SrIrRhB2 (I-4m2, no. 119)
functional: HSE12s
elastic constant C33: 133.5 GPa
elastic constant C44: 35.63 GPa
Poisson's ratio (Hill average): 0.216
longitudinal speed of sound in a polycrystal: 5.005 km/s
transverse speed of sound in a polycrystal: 3.014 km/s
elastic Debye temperature: 393.2 K

CsPbSbBr6 (P312, no. 149)
functional: PBEsol
elastic constant C33: 8.23 GPa
elastic constant C44: 4.50 GPa
Poisson's ratio (Hill average): 0.371
longitudinal speed of sound in a polycrystal: 1.814 km/s
transverse speed of sound in a polycrystal: 0.822 km/s
elastic Debye temperature: 78.92 K

HfZrTiN3 (P6_3mc, no. 186)
functional: PBEsol
elastic constant C33: 578.5 GPa
elastic constant C44: 102.7 GPa
Poisson's ratio (Hill average): 0.267
longitudinal speed of sound in a polycrystal: 7.188 km/s
transverse speed of sound in a polycrystal: 4.053 km/s
elastic Debye temperature: 606.1 K

La2YCd (P4/mmm, no. 123)
functional: HSE06
elastic constant C33: 61.86 GPa
elastic constant C44: 27.35 GPa
Poisson's ratio (Hill average): 0.230
longitudinal speed of sound in a polycrystal: 3.315 km/s
transverse speed of sound in a polycrystal: 1.964 km/s
elastic Debye temperature: 203.6 K